{"compound": "5-cation-layer unsupported (110) slab of polar Pmn2_1 HfO₂", "system": "planes indexed in a 3.4 × 5.1 × 3.8 Å lattice, strained by -1.5% along both in-plane axes, bare surfaces", "method": "r2SCAN+rVV10", "remark": "not checked against measurements", "⟨M–O⟩ bond length of 2-coordinated surface O atoms [Å]": 2.03, "mean Bader charge qB of μ_2-O at the surface [e]": -1.29, "⟨M–O⟩ bond length of 3-coordinated surface O atoms [Å]": 2.13, "mean Bader charge qB of μ_3-O at the surface [e]": -1.33, "⟨M–O⟩ bond length of 4-coordinated surface O atoms [Å]": 2.18, "mean Bader charge qB of μ_4-O at the surface [e]": -1.33}
{"compound": "vacuum-separated Hf₀.₅Zr₀.₅O₂ (001) slab containing 8 cation planes and constructed from the non-centrosymmetric orthorhombic structure (space group Pca2_1)", "system": "bulk P ∥ c, alternating Hf/Zr planes, unpassivated, faces labeled by P as cut", "method": "r2SCAN+rVV10", "remark": "not checked against measurements; the film left that phase as it relaxed, and what it became depends on the search", "average M–O_2c bond length on the negative polar face [Å]": 2.02, "mean QTAIM charge of O coordinated by 2 cations at the negative-polarization surface [e]": -1.27, "average M–O_3c bond length on the negative polar face [Å]": 2.09, "mean QTAIM charge of O coordinated by 3 cations at the negative-polarization surface [e]": -1.32}
{"compound": "antipolar o-ZrO₂ (100) film (Pbca, freestanding, 6 cation layers thick)", "system": "planes indexed in a 10.1 × 5.3 × 5.1 Å lattice, strained by -3% along both in-plane axes, bare surfaces", "method": "r2SCAN+rVV10", "remark": "not checked against measurements", "⟨M–O⟩ bond length of 2-coordinated surface O atoms [Å]": 2.02, "mean Bader charge qB of μ_2-O at the surface [e]": -1.27, "⟨M–O⟩ bond length of 3-coordinated surface O atoms [Å]": 2.09, "mean Bader charge qB of μ_3-O at the surface [e]": -1.32, "⟨M–O⟩ bond length of 4-coordinated surface O atoms [Å]": 2.20, "mean Bader charge qB of μ_4-O at the surface [e]": -1.34}
{"compound": "a free-standing (100) film of 8 cation layers cut from anatase (I41/amd) TiO2", "system": "at +2% biaxial strain, bare", "method": "r2SCAN+rVV10", "remark": "not checked against measurements", "⟨M–O⟩ bond length of 2-coordinated surface O atoms [Å]": 1.84, "mean Bader charge qB of μ_2-O at the surface [e]": -1.03, "⟨M–O⟩ bond length of 3-coordinated surface O atoms [Å]": 2.01, "mean Bader charge qB of μ_3-O at the surface [e]": -1.25}